Rh2O3(II)-type Fe2O3 (Pbcn), (100) surface, 6.9 Å film by DFT-HSE06 (remark: doubtful) => calculated band gap 0.62 eV [experiment: bulk Fe2O3 (phase not stated): band gap 2.2 eV (bulk)]
Na₄TlI₅(010) surface (Immm), 13.2 Å film by HISS+SOC => calculated smallest direct gap 3.955 eV
V5Ir (Cmmm), (010) surface, 6.2 Å film by r2SCAN+SOC => density of states within about 0.2 eV of the Fermi level 1.309 states/eV per atom
MgLa₃Al₂ (P4/mmm), Ni-on-Al substitution, 1 in 8 by DFT-PBEsol => density of states within about 0.4 eV of the Fermi level 0.804 states/eV per atom